HfVO4 (P2_1), (100) facet, 4.8 Å slab
functional: r²SCAN
CBM depth below vacuum: 4.9 eV

Na2Ag3Cl5 (C2/m), (010) facet, 7.9 Å slab
functional: GGA-PBEsol
CBM depth below vacuum: 3.4 eV

MgWO4 (magnesium tungstate) (I4_1/amd), (110) facet, 9.5 Å slab
functional: SCAN
CBM depth below vacuum: 3.3 eV

GaSe, neutral Se vacancy in a sheet, 36-atom cell
functional: GGA-PBEsol
CBM depth below vacuum: 4.6 eV

Bi2Sb2S3Te2Se (Cm), freestanding sheet, 2 layers thick
functional: revPBE+D3(BJ)
remark: doubtful
CBM depth below vacuum: 4.2 eV

MoSTe (P-3m1), freestanding sheet, 2 layers thick
functional: HSE06@PBE
CBM depth below vacuum: 4.7 eV

CdI2-type nickel dioxide, freestanding sheet, 3 layers thick
functional: revPBE
CBM depth below vacuum: 6.9 eV

In2GaN3 (P3m1), (11-20) facet, 6.8 Å slab
functional: PBE+D3(BJ)
CBM depth below vacuum: 4.5 eV

Ge2Si3 (C2/m), (001) facet, slab thickness 5.3 Å, H-passivated
functional: LDA
CBM depth below vacuum: 3.0 eV

Hg2STe (R3m), (11-20) facet, 6.6 Å slab
functional: GGA-PBEsol
CBM depth below vacuum: 4.5 eV

In2AlSb3 (I-4m2), (100) facet, 9.2 Å slab
functional: HSE06@PBE
CBM depth below vacuum: 3.6 eV

TiBr3 (R-3), sheet, 1 layer
functional: r²SCAN
remark: doubtful: the cells may be in different spin or electronic states, so their differences needn't come from the stated change
CBM depth below vacuum: 5.0 eV